- sinoite (Si2N2O), point defect Co(Si), charge +1, spin 3, about C1 symmetry, nucleus: Co with 1 O at 1.74 Å and 3 N at 1.80 to 1.91 Å, part of the defect and with the most spin: DD-PBE0 on HSE06 geometries (remark: not checked against measurements) CQ(⁵⁹Co) 96.0 MHz
- LiF(100), ligand transfer F* + SiFCl3 → Cl* + SiF2Cl2, which hands Cl to a top Li atom (originally bonded to 5 F), 1.18 nm² cell: r2SCAN+rVV10 d_Cl-Li (new bond, product) 2.37 Å
- Zn at the Σ5 (310)[001] symmetric tilt grain boundary in fcc Rh, 1.09 solute atoms per nm²: r²SCAN (remark: this method missed its lab check) ΔE_seg of the lowest-energy segregation site vs. the most stable bulk Rh site (negative = favourable) -0.15 eV
- *Ta(CH3O)5(NH) + *H → *Ta(CH3O)4(NH) + *CH3OH step over N-terminated ε-phase TaN(10-11): rev-vdW-DF2 (remark: this method puts whole depositions too far uphill) energy change of the surface reaction, each species adsorbed on its own 0.43 eV
- α-cristobalite SiO2(101) surface with 4.9 F atoms per nm², N atom (in C2H6N; bonded to 2 C, and to Si of the surface) of reacted Zr(NMe2)4 (split into C6H18FN3Zr (with F from the slab, on O and Si) and C2H6N (on Si)), surface concentration Γ = 0.61 nm⁻²: HSE06 ΔSCF on r2SCAN+rVV10 geometries (remark: not checked against measurements; other products may be lower) N 1s core-level shift relative to N bonded to 2 C and Zr in gas-phase Zr(NMe2)4 2.36 eV
- ZrSiO4 (I41/amd, tetragonal), nearest-neighbor V(O)–S(O) pair, ground-state configuration along the migration path: GGA-PBEsol (remark: not checked against measurements) lowest principal value of the defect elastic dipole, q = +2, Fermi energy at the valence-band maximum (expansion positive) 2.8 eV, middle eigenvalue of the elastic dipole tensor, charge state +2, EF at the valence band maximum (positive for lattice expansion) 11.2 eV, largest principal value of the elastic dipole tensor in charge state +2 with the Fermi level at the VBM (positive for lattice expansion) 18.8 eV
- hexagonal La2O3 (P-3m1, trigonal), nearest-neighbor Sr(La)–Hf(La) pair, charge 0, on the O site with 4 La at 2.37 to 2.45 Å, atom: Sr with 7 O at 2.43 to 3.02 Å, part of the defect: r²SCAN ground-state Bader charge of Sr 1.58 e
- InP(110), clean surface, band of the symmetric Mo-O stretch of O bonded to In and Mo (one mode per cell) at the reacting site after the step MoO2Cl2 → MoO2Cl* + Cl*, 1.5 nm² supercell: GGA-PBEsol (remark: the product may have lower forms) harmonic wavenumber 895 cm-1
- AlN, nearest-neighbor Ti(Al)–Ge(Al) pair, net charge +1, electron spin 1/2, roughly Cs local symmetry: r2SCAN on HSE06 geometries total spin population on the Al atoms 0.05 electrons, total spin population on the Ge atoms 0.02 electrons, total spin population on the N atoms 0.09 electrons, total spin population on the Ti atoms 0.84 electrons
- amorphous In-Ga-Zn oxide (In:Ga:Zn = 10:1:1), In atom (bonded to 4 O; 3.30 Å from the defect) at interstitial H (charge -1; as H on metal; nearest metals In at 1.9 Å, In at 2.1 Å, Ga at 2.3 Å, Ga at 2.6 Å and In at 2.8 Å): LAK on r2SCAN geometries (remark: such values missed their lab check, which had only other elements; a learned potential made the glass; usually not the lowest form at this charge) nuclear quadrupole interaction constant C_Q(¹¹⁵In) -252 MHz
- C substituting for Si at the coincidence interface of C54 TiSi2(001) with Ti-terminated TiN(111), one solute atom per 1.38 nm², matched at 7:19 surface cells, rotated by 4.2°, TiN strained by -3.1% and -3.6%, with a the shortest axis and c the longest: GGA-PBEsol (remark: the same calculation in r2SCAN missed its lab check; an idealized interface, with no sites tried inside the TiN; the host has moments that may be an artifact; the interface was relaxed in a higher electronic state; the fracture surfaces are metastable; the conductor would break within itself first) change in ideal work of separation per segregant atom, Rice-Wang thermodynamic model, segregant on the TiSi2 fracture surface (negative if embrittling) -0.96 eV
- interstitial H near the interface of Al2O3 on In-terminated InAs(001), 0.9 Å into the amorphous Al2O3 from interface 2, the lower cation-terminated (001) face of InAs against Al2O3, bonded to 1 O at charge +1, bonded to 1 Al at charge -1, Fermi level at the VBM of InAs, against H2 molecules: r²SCAN (remark: one site in one model; includes a wider rearrangement of the stack; not converged with the cell's size; not checked against measurements) defect formation energy in charge state +1 -1.04 eV